We ran r2SCAN meta-GGA on ScTiSnN (#164) and found that its density of states within about 0.4 eV of the Fermi level is 0.478 states/eV per atom. We ran HSE06 hybrid DFT on S substituting for N (site 4 of 4) in Ti5VN3 (Cmmm) (1 in 12) and found that its density of states within about 0.4 eV of the Fermi level is 0.384 states/eV per atom. When TiTaNiAu (#99) is calculated with HSE06 hybrid DFT, the density of states within about 0.4 eV of the Fermi level is 0.372 states/eV per atom. We ran GGA-PBEsol on MgZr<sub>3</sub>Ru<sub>2</sub> (#123) and found that its density of states within about 0.4 eV of the Fermi level is 0.599 states/eV per atom. We ran r2SCAN+rVV10 on a neutral Ti-on-Zn antisite (Ti<sub>Zn</sub>) in Sc<sub>2</sub>TiZnN (#123) (30-atom cell) and found that its density of states within about 0.4 eV of the Fermi level is 0.654 states/eV per atom. When a Bi_Fe center in FeNiSnO4 (Imma, orthorhombic) (1 of 4 replaced) is calculated with r2SCAN+rVV10 (remark: doubtful: the average over energy may be far from the value at the Fermi level itself, and can even change the other way), the density of states within about 0.4 eV of the Fermi level is 0.162 states/eV per atom. We ran DFT-LDA on the neutral Zr self-interstitial (Zr<sub>i</sub>) in face-centered cubic Zr (27-atom cell) and found that its density of states within about 0.4 eV of the Fermi level is 1.404 states/eV per atom. When Mg<sub>2</sub>Zr<sub>4</sub>In<sub>9</sub>Pb (#1) (far pair) is calculated with r2SCAN+SOC, the density of states within about 0.4 eV of the Fermi level is 0.457 states/eV per atom. We ran r2SCAN meta-GGA on substitutional O on the B site (O<sub>B</sub>) in Ba<sub>2</sub>Pt<sub>6</sub>BGe (#166) (1 in 4) (remark: doubtful) and found that its density of states within about 0.4 eV of the Fermi level is 0.311 states/eV per atom. When Mg<sub>4</sub>Pd<sub>3</sub>In (#123) is calculated with TM, the density of states within about 0.4 eV of the Fermi level is 0.345 states/eV per atom. When substitutional Sr on the Ba site (Sr<sub>Ba</sub>) in Ba<sub>4</sub>Sb<sub>3</sub> (#220) (1 in 16) is calculated with r2SCAN meta-GGA, the density of states within about 0.4 eV of the Fermi level is 0.945 states/eV per atom. When substitutional Zn on the Ru site (Zn<sub>Ru</sub>) in B2 TiRu (#221) (1 in 16) is calculated with GGA-PBEsol, the density of states within about 0.4 eV of the Fermi level is 0.357 states/eV per atom. We ran r2SCAN+SOC on Ca<sub>4</sub>Cu (#2) and found that its density of states within about 0.4 eV of the Fermi level is 0.897 states/eV per atom. When LaPt3Sn (P4mm) is calculated with r2SCAN+SOC, the density of states within about 0.4 eV of the Fermi level is 0.403 states/eV per atom. We ran HSE06 hybrid DFT on a neutral Ni-on-Co antisite (Ni<sub>Co</sub>) (next to 11 Co and 1 Ni) in Co<sub>8</sub>Ni (#139) (27-atom cell) (remark: doubtful: the cells may be in different spin or electronic states, so their differences needn't come from the stated change) and found that its density of states within about 0.4 eV of the Fermi level is 0.255 states/eV per atom, its spin polarisation near the Fermi level is -40.88 %, its net spin moment of the cell is 47.8 μB and its largest spin moment on one atom is 2.077 μB. We ran r2SCAN meta-GGA on a neutral Li interstitial (Li<sub>i</sub>) in SnSi<sub>3</sub>C<sub>2</sub>Ge<sub>2</sub> (#42) (32-atom cell) (remark: doubtful: the cells may differ in a second way, such as a distortion that only some of them made, so their differences needn't come from the stated change) and found that its density of states within about 0.4 eV of the Fermi level is 0.218 states/eV per atom. We ran PBEsol+SOC on substitutional Ir on the Co site (Ir<sub>Co</sub>) (site 3 of 3) in CoPd (#156) (16.7% Ir) and found that its density of states within about 0.4 eV of the Fermi level is 1.182 states/eV per atom, its net spin moment of the cell is 11.4 μB, its largest spin moment on one atom is 1.977 μB and its largest orbital moment on one atom, in size is 0.116 μB. We ran GGA-PBEsol on a neutral N vacancy (site 3 of 3) in Ti8N4O (P-4m2) (26-atom cell) and found that its density of states within about 0.4 eV of the Fermi level is 0.634 states/eV per atom. When La<sub>2</sub>Rh<sub>4</sub>AuAs<sub>3</sub> (#115) is calculated with WC (remark: doubtful: the average over energy may be far from the value at the Fermi level itself, and can even change the other way), the density of states within about 0.4 eV of the Fermi level is 0.612 states/eV per atom. When a neutral Cu vacancy in MoCuAl4 (I4/mmm) (24-atom cell) is calculated with GGA-PBEsol, the density of states within about 0.4 eV of the Fermi level is 0.183 states/eV per atom. We ran DFT-LDA on a neutral Si vacancy (10-fold site) in Zr4NiSi4 (C2/m) (27-atom cell) (remark: doubtful: the average over energy may be far from the value at the Fermi level itself, and can even change the other way) and found that its density of states within about 0.4 eV of the Fermi level is 0.560 states/eV per atom. We ran DFT-LDA on PtPdNi<sub>2</sub>Si<sub>2</sub> (#99) and found that its density of states within about 0.4 eV of the Fermi level is 0.206 states/eV per atom. We ran HISS on Mg substituting for Zn in Pt9CuZn2 (P4/mmm) (1 in 8) and found that its density of states within about 0.4 eV of the Fermi level is 0.575 states/eV per atom. When substitutional Al on the Co site (Al<sub>Co</sub>) (6-fold site) in Ti<sub>4</sub>Co<sub>7</sub>Ge<sub>6</sub> (#229) (1 in 14) is calculated with SCAN+rVV10, the density of states within about 0.4 eV of the Fermi level is 0.762 states/eV per atom. We ran optB88-vdW on a neutral Mg vacancy (next to 12 Mg) in Mg14YSn (P-6m2) (32-atom cell) and found that its density of states within about 0.4 eV of the Fermi level is 0.552 states/eV per atom. We ran GGA-PBEsol on a neutral vacancy on the Pd sublattice (V<sub>Pd</sub>) in Mg<sub>3</sub>YPd<sub>4</sub> (#123) (32-atom cell) and found that its density of states within about 0.4 eV of the Fermi level is 0.403 states/eV per atom. When substitutional Zr on the Ca site (Zr<sub>Ca</sub>) in CaLaAl<sub>2</sub>Si<sub>2</sub> (#164) (1 in 4) is calculated with r2SCAN+D3(BJ), the density of states within about 0.4 eV of the Fermi level is 0.339 states/eV per atom. We ran SOGGA on substitutional Ta on the Nb site (Ta<sub>Nb</sub>) (site 1 of 2) in Hf<sub>2</sub>Nb<sub>3</sub>C<sub>5</sub> (#12) (1 in 9) and found that its density of states within about 0.4 eV of the Fermi level is 0.295 states/eV per atom. When Mn substituting for Mg (14-fold site) in Mg4Au5Cu (P4/mmm) (12.5% Mn) is calculated with r2SCAN meta-GGA, the density of states within about 0.4 eV of the Fermi level is 0.275 states/eV per atom, the spin polarisation near the Fermi level is -7.67 %, the net spin moment of the cell is 4.361 μB and the largest spin moment on one atom is 4.301 μB. We ran r2SCAN meta-GGA on Be on a lattice site (Be<sub>Au</sub>) in Au (#229) (1 in 32) and found that its density of states within about 0.4 eV of the Fermi level is 0.275 states/eV per atom. When D024 ZrPd<sub>3</sub> is calculated with HISS, the density of states within about 0.4 eV of the Fermi level is 0.142 states/eV per atom. When an atomically thin sheet of TaMo<sub>3</sub>S<sub>4</sub>Se<sub>4</sub> is calculated with vdW-DF-C09, the density of states within about 0.4 eV of the Fermi level is 0.332 states/eV per atom.